Computed values

Sb₂S₃ (C2/m), -4.5% strain applied along the [100] axis | LDA (VWN) | calculated lowest direct bandgap 0.741 eV; vs experimental value: unstrained Sb2S3 (Pnma): smallest direct gap = 1.72 eV (single crystal, direct, optical absorption)
wurtzite AlP (P6₃mc) | HSE06 | calculated lowest direct bandgap 3.192 eV; vs experimental value: AlP (cubic, F-43m): smallest direct gap = 3.6 eV (4.2 K, at Γ point)